First-principles data

Calculations on the Hf₄C₃N (112̄0) surface (space group R3̄m) (8.1 Å film) with PBE (remark: doubtful: it includes the strain energy of another functional's geometry) yield a surface energy σ of 3.54 J/m^2. With PBE+D3, we obtain for the (112̄0) facet of pilsenite (Bi₄Te₃) (11.1 Å film) (remark: doubtful: it includes the strain energy of another functional's geometry) a surface energy σ of 0.63 J/m^2. Calculations on the PdAu (110) surface (space group Pm3̄m) (6.8 Å film) with LDA (remark: doubtful: it includes the strain energy of another functional's geometry) yield a surface energy σ of 1.85 J/m^2. With optB88-vdW, we obtain for the (11-20) surface of ZrSiC2 (space group R3m) (6.6 Å film) (remark: doubtful: it includes the strain energy of another functional's geometry) a surface energy σ of 1.66 J/m^2. With PET-MAD-S 1.6 (machine-learned potential), we obtain for the (11-20) surface of GaAl2As2P (space group P3m1) (7.9 Å film) a surface energy σ of 0.82 J/m^2. With EAM (force field), we obtain for the fcc Co (001) surface (14.0 Å film) a surface energy σ of 2.47 J/m^2. In experiments on Co (Fm-3m), the mean surface energy is 2.282 J/m² (high temperature, near melting point). With optB88-vdW, we obtain for the InSc₂N₃ (010) surface (space group Immm) (9.1 Å film) (remark: doubtful: it includes the strain energy of another functional's geometry) a surface energy σ of 1.19 J/m^2. With optB88-vdW, we obtain for the (100) surface of Sr2Pb3 (space group P4/mbm) (8.4 Å film) a surface energy σ of 0.59 J/m^2.